Simulation summary

| Compound | Space group | System | Method | Result |
|---|---|---|---|---|
| holmium orthoferrite (HoFeO3) | - | - | r2SCAN+U | mean free path at which the normalized cumulative κph reaches 0.5 at 300 K in r²SCAN+U BTE calculations 56.7 nm; four-phonon scattering fraction for heat-carrying modes at 300 K from the Boltzmann transport equation with r2SCAN+U 10.0 % |
| cubic KMgBO3(210) | #198 | - | DFT-r2SCAN | E_surf 0.80 J/m2 |
| cubic Ti4Zn2O(111) | #227 | - | DFT-r2SCAN | E_surf 1.90 J/m2 |
| monoclinic Ba2EuNbO6 | #12 | - | DFT-r2SCAN | volume per atom 15.5 Å^3/atom |
| wurtzite-derived Zn3MoN4 | - | - | TASK | theoretical TASK band gap indirectness (E_dir − Eg) 0.31 eV |
| half-Heusler TiNiSn(110) | #216 | spin-restricted | DFT-r2SCAN | E_surf 2.03 J/m2 |
| SrTi2O5 | Pnma | - | r2SCANh | E_f -3.42 eV/atom |
| c-BAs | - | - | DFT-PBEsol | magnetization M 0.00 μ_B/atom |